First-principles data

Q: What does HSE06 give for the (001) face of PtPd2Cu [Cmcm] (7.6 Å thick layer) (remark: doubtful: it includes the strain energy of another functional's geometry)?
A: The surface energy per unit area is 1.58 J/m².

Task: estimate the r²SCAN result for the (010) face of Sc4NS [C2/m] (6.7 Å thick layer).
Answer: surface energy per unit area 1.54 J/m²

Task: estimate the HSE06 result for the (11-20) face of delta-Pd2Al3 (8.4 Å thick layer) (remark: doubtful: it includes the strain energy of another functional's geometry).
Answer: surface energy per unit area 1.50 J/m²

Q: What does PET-OMat-S (machine-learned potential) give for the (10-10) face of MgCuP [P-62m] (10.9 Å thick layer)?
A: The surface energy per unit area is 1.00 J/m².